Computed values

Crystal	Symmetry	Case	Theory	Remark	Result
CoIr3Nb4Pb4	P-43m, cubic	-	DFT (PBEsol)	-	transverse acoustic velocity v_T in polycrystalline form 2.132 km s⁻¹; Debye temperature Θ_D from the average sound velocity 263.6 K
As2PtY2(11-20) slab	P63mc, hexagonal	8.5 Å film	DFT (PBEsol)	-	ionization potential (IP) 3.9 eV
Al2Fe5(10-11) slab	R-3m, rhombohedral	10.2 Å film	DFT-LDA	-	electron work function 4.2 eV
YSc3Al2N6	Pm	-	DFT (PBEsol)	-	density 4.411 g/cc; mean nearest-neighbour distance 2.040 angstrom; unit-cell parameter a 5.494 angstrom; b-axis lattice constant 3.148 angstrom; lattice parameter c 7.878 angstrom; lattice angle β of the conventional cell 91.64 deg
Ga2Al4N3P3	P3m1	neutral N vacancy (site 1 of 3), 48-atom cell, from the pure elements	mBEEF	doubtful: it includes the strain energy of another functional's geometry	ΔE_f 4.3 eV
monocalcium aluminate (CaAl2O4)	P21/m, monoclinic	H replacing O (site 3 of 4), 12.5% H	r2SCAN meta-GGA	-	total spin magnetic moment of the cell 1 Bohr magnetons; highest spin magnetic moment among all atomic sites 0.143 Bohr magnetons
C2SbSiTi4	P-6m2, hexagonal	neutral antisite Si on the C sublattice, 32-atom cell	r2SCAN meta-GGA	-	electronic DOS in a window of about ±0.4 eV centered on the Fermi energy 0.486 states/eV per atom
Al3Ge2Mg3Pt	P-62m, hexagonal	Pb replacing Ge, 1 in 6	DFT-LDA	doubtful: it includes the strain energy of another functional's geometry	ΔE_sub 0.9 eV
MnP-type palladium monosilicide	-	As replacing Pd, 1 in 16	r²SCAN+SOC	doubtful: it includes the strain energy of another functional's geometry	ΔE_sub 3.2 eV
Ti5Ge3	P-31m	Bi substituting for Ge, 1 in 18	HSE06 hybrid DFT	-	ΔE_sub 1.9 eV
InNTi2(10-10) slab	P63/mmc, hexagonal	7.9 Å film	r2SCAN meta-GGA	-	mean nearest-neighbour distance 2.268 angstrom; slab thickness d between the centres of the outermost atoms 7.652 angstrom; shortest interatomic distance 2.003 angstrom
Ag2Cu2S4Ti	I-42m, tetragonal	Sc replacing Ti, 1 in 4	r2SCAN meta-GGA	-	ΔE_sub 0.5 eV